{"formula": "ordered W0.8Mo0.2", "sg": "#12", "case": "(100)-oriented surface, 12.9 Å thick", "xc": "GGA-PBEsol", "mean distance to the closest neighbouring atom [Å]": 2.622, "extent of the slab's atomic coordinates along the surface normal [Å]": 11.20, "shortest interatomic distance [Å]": 2.511}
{"formula": "W2MoGeSi5", "sg": "#8", "case": "(010)-oriented surface, 6.9 Å thick", "xc": "GGA-PBE", "mean distance to the closest neighbouring atom [Å]": 2.551, "extent of the slab's atomic coordinates along the surface normal [Å]": 5.104, "shortest interatomic distance [Å]": 2.506}
{"formula": "LuOs2Si2", "sg": "#139", "case": "(100)-oriented surface, 6.2 Å thick", "xc": "GGA-PBEsol", "mean distance to the closest neighbouring atom [Å]": 2.495, "extent of the slab's atomic coordinates along the surface normal [Å]": 4.275, "shortest interatomic distance [Å]": 2.318}
{"formula": "arsenic(III) telluride (As2Te3)", "case": "sheet", "xc": "GGA-PBEsol", "mean distance to the closest neighbouring atom [Å]": 2.598, "out-of-plane distance between the outermost atoms [Å]": 3.227, "a [Å]": 4.254, "lattice constant b [Å]": 12.94, "mean interatomic distance between tellurium and its 2 nearest neighbouring atoms [Å]": 2.660}
{"formula": "fcc nickel", "case": "(001)-oriented surface, 14.1 Å thick", "xc": "GGA-PBE", "mean distance to the closest neighbouring atom [Å]": 2.464, "extent of the slab's atomic coordinates along the surface normal [Å]": 12.20, "shortest interatomic distance [Å]": 2.441}
{"formula": "NbIr3", "case": "(111) film, approx. thickness 9 Å, Ni instead of the outermost Ir", "xc": "GGA-PBE", "mean distance to the closest neighbouring atom [Å]": 2.540, "out-of-plane distance between the outermost atoms [Å]": 6.459, "distance from a substituted site to the nearest host atom in the film [Å]": 2.485}
{"formula": "CuCrAsBr", "sg": "#160", "case": "(11-20)-oriented surface, 3.7 Å thick", "xc": "GGA-PBE", "mean distance to the closest neighbouring atom [Å]": 2.428, "extent of the slab's atomic coordinates along the surface normal [Å]": 2.441, "shortest interatomic distance [Å]": 2.389}
{"formula": "γ-gallium(II) selenide", "case": "sheet, 1L nanosheet", "xc": "PBE+D3(BJ)", "mean distance to the closest neighbouring atom [Å]": 2.463, "out-of-plane distance between the outermost atoms [Å]": 4.817, "a [Å]": 3.770}
{"formula": "TiVO4", "sg": "#65", "case": "(100)-oriented surface, 13.0 Å thick", "xc": "GGA-PBE", "mean distance to the closest neighbouring atom [Å]": 1.849, "extent of the slab's atomic coordinates along the surface normal [Å]": 12.79, "shortest interatomic distance [Å]": 1.751}
{"formula": "MgAl2", "sg": "Cmmm", "case": "(010) surface, 12.6 Å film", "xc": "GGA-PBE", "mean distance to the closest neighbouring atom [Å]": 2.894, "extent of the slab's atomic coordinates along the surface normal [Å]": 10.87, "shortest interatomic distance [Å]": 2.828}
{"formula": "ordered Ta0.5Nb0.5N", "sg": "#26", "case": "(010)-oriented surface, 5.7 Å thick", "xc": "GGA-PBE", "mean distance to the closest neighbouring atom [Å]": 2.005, "extent of the slab's atomic coordinates along the surface normal [Å]": 4.261, "shortest interatomic distance [Å]": 1.980}
{"formula": "TaSiC2", "sg": "#160", "case": "(11-20)-oriented surface, 9.6 Å thick", "xc": "r2SCAN meta-GGA", "mean distance to the closest neighbouring atom [Å]": 1.905, "extent of the slab's atomic coordinates along the surface normal [Å]": 8.173, "shortest interatomic distance [Å]": 1.797}
{"formula": "ScYN2", "sg": "#123", "case": "(110)-oriented surface, 7.1 Å thick", "xc": "GGA-PBE", "mean distance to the closest neighbouring atom [Å]": 2.276, "extent of the slab's atomic coordinates along the surface normal [Å]": 4.779, "shortest interatomic distance [Å]": 2.187}
{"formula": "Al2AsSb", "sg": "R3m", "case": "(11-20) surface, 14.6 Å film", "xc": "DFT-LDA", "mean distance to the closest neighbouring atom [Å]": 2.482, "extent of the slab's atomic coordinates along the surface normal [Å]": 13.36, "shortest interatomic distance [Å]": 2.408}
{"formula": "Hf2ZrC3", "sg": "#71", "case": "(001)-oriented surface, 19.6 Å thick", "xc": "GGA-PBEsol", "mean distance to the closest neighbouring atom [Å]": 2.272, "extent of the slab's atomic coordinates along the surface normal [Å]": 17.92, "shortest interatomic distance [Å]": 2.170}
{"formula": "ruthenium metal (Ru)", "case": "(0001) film, approx. thickness 11 Å, Pt instead of the outermost Ru", "xc": "GGA-PBE", "mean distance to the closest neighbouring atom [Å]": 2.651, "out-of-plane distance between the outermost atoms [Å]": 8.742, "distance from a substituted site to the nearest host atom in the film [Å]": 2.778}